Calculated properties

| crystal | symmetry | system | functional | remark | result | expt. |
|---|---|---|---|---|---|---|
| Sb2SSeTe | R3m, rhombohedral | freestanding sheet, 2-layer | PBE+D3(BJ) | doubtful | ionization potential 5.0 eV | - |
| NiPt2Co (110) surface | Pmmm, orthorhombic | 4.4 Å slab | r2SCAN | doubtful: it includes the strain energy of another functional's geometry | surface energy 1.8 J/m² | - |
| Zn6S5Se | P3m1, trigonal | - | PBEsol | - | lattice constant a 3.818 Å; lattice constant c 18.75 Å | - |
| ordered Hf0.4Ti0.6N | I4/mmm, tetragonal | oxygen at the nitrogen position (O_{N}) (next to 1 Hf and 5 Ti), x_O = 20% | PBEsol | - | density of states within about 0.4 eV of the Fermi level 0.415 states/eV per atom | - |
| InCuNa2P2 (001) surface | P-4m2, tetragonal | 21.3 Å slab | PET-OMat-S (machine-learned potential) | - | surface energy 0.2 J/m² | - |
| La2TeI2 | R-3m, rhombohedral | freestanding sheet, 2-layer | r2SCAN+D3(BJ) | - | density of states within about 0.2 eV of the Fermi level 0.456 states/eV per atom | - |
| Ta2YLaO8 | C2, monoclinic | neutral copper at an interstitial site (Cu_{i}), 24-atom simulation cell, with respect to the elemental phases | r2SCAN | - | formation energy 4.4 eV | - |
| MgCd3S4 | R3m | Au substituting for Mg, 1 in 4 | PBEsol | - | substitution energy 4.0 eV | - |
| gray tin (Sn) | - | (110) slab, d_slab = 7.0 Å, hydrogen termination | rVV10 | - | computed band gap 0.6 eV | bulk Sn (α, Fd-3m): band gap 0.0 eV (0 K) |
| Pb3ZrTi2O9 | Cmm2 | neutral O vacancy (next to 1 Ti), 30-atom cell, from the pure elements | LDA | doubtful: it includes the strain energy of another functional's geometry | formation energy 5.5 eV | - |
| WVGe2Si2 | P4/mmm, tetragonal | - | PBEsol | - | density of states within about 0.2 eV of the Fermi level 0.349 states/eV per atom; shear modulus (Hill average) 154.0 GPa; Young's modulus (Hill average) 363.4 GPa; elastic constant C11 312.3 GPa; elastic constant C12 140.2 GPa; elastic constant C13 96.17 GPa | - |
| hexagonal GeSb2Te4 | - | neutral antimony on the tellurium site (Sb_{Te}) (next to 3 Ge and 3 Te), 28-atom simulation cell, with respect to the elemental phases | SevenNet-l3i5 (machine-learned potential) | - | formation energy 0.4 eV | - |
| ScMgGe2 (010) surface | Amm2, orthorhombic | 8.1 Å slab | PBEsol | - | surface energy 1.2 J/m² | - |
| K3Cl2Br (001) surface | Immm, orthorhombic | 20.7 Å slab | PBE | - | ionization potential 5.6 eV | - |
| MoWS2Se2 | Cm, monoclinic | freestanding sheet, 2-layer | HSE06@PBE | doubtful | ionization potential 5.4 eV | - |
| Re2TaTi | Fm-3m, cubic | neutral titanium on the tantalum site (Ti_{Ta}), simulation box of 32 atoms | PBE | - | density of states within about 0.4 eV of the Fermi level 0.577 states/eV per atom | - |
| MnP-type PtSi | - | neutral vacancy on the silicon sublattice (V_{Si}), simulation box of 32 atoms | r2SCAN | - | density of states within about 0.4 eV of the Fermi level 0.220 states/eV per atom | - |
| WNbSe4 | P-3m1, trigonal | bismuth at the niobium position (Bi_{Nb}), x_Bi = 16.7% | r2SCAN+rVV10 | - | density of states within about 0.4 eV of the Fermi level 0.313 states/eV per atom | - |
| W2NbTaSSe7 | Pm, monoclinic | - | rev-vdW-DF2 | - | density of states within about 0.4 eV of the Fermi level 0.354 states/eV per atom | - |
| In2PBr | Pmn21 | - | PBEsol | doubtful | static dielectric constant 24 | - |
| MoCo | P4/mmm | (101) surface, 17.0 Å film | r2SCAN | - | density of states within about 0.2 eV of the Fermi level 0.781 states/eV per atom | - |
| In2AlAs2Sb | Imm2 | - | SevenNet-0 (machine-learned potential) | without LO-TO splitting | highest zone-center phonon frequency 303 cm⁻¹ | - |
| Cu2Ag (11-20) surface | P-3m1, trigonal | 4.0 Å slab | PBEsol | - | work function 4.5 eV | - |
| SnSi3CGe3 | Pmm2, orthorhombic | bismuth at the tin position (Bi_{Sn}), 1/4 substitution | LDA | doubtful: it includes the strain energy of another functional's geometry | substitution energy 0.7 eV | - |
| FeCrO3 | R-3, rhombohedral | neutral vacancy on the chromium sublattice (V_{Cr}), 40-atom simulation cell, with respect to the elemental phases | PBE | - | formation energy 4.6 eV | - |
| NiPd2Co | Pmm2, orthorhombic | iron at the cobalt position (Fe_{Co}), x_Fe = 25% | PBE | - | density of states within about 0.4 eV of the Fermi level 1.125 states/eV per atom; spin polarisation near the Fermi level -59.55 %; net spin moment of the cell 13.54 μB; largest spin moment on one atom 2.996 μB | - |
| Ni2Fe (001) surface | P2/m, monoclinic | 6.0 Å slab | optB88-vdW | doubtful: it includes the strain energy of another functional's geometry | surface energy 2.6 J/m² | - |
| Sn3S5Se | R3, rhombohedral | freestanding sheet, 1L | PBEsol+D3(BJ) | doubtful: it includes the strain energy of another functional's geometry | formation energy -0.5 eV per atom | - |
| InAl5N2P4 | Pm, monoclinic | - | r2SCAN | - | density 3.173 g/cm³; mean distance to the nearest neighbour 2.115 Å; lattice constant a 6.351 Å; lattice constant b 3.674 Å; lattice constant c 9.007 Å; β of the conventional cell 90.14 ° | - |
| CaMg2AsN | C2/m | - | PBE | - | bulk modulus 47 GPa | - |
| C3Si | R3m | (11-20) surface, 8.5 Å film | PBE | - | mean distance to the nearest neighbour 1.590 Å; distance between the film's outermost nuclei 7.356 Å; shortest distance between two atoms 1.434 Å | - |
| cinnabar HgTe (10-10) surface | - | 10.9 Å slab | SevenNet-l3i5 (machine-learned potential) | - | surface energy 0.1 J/m² | - |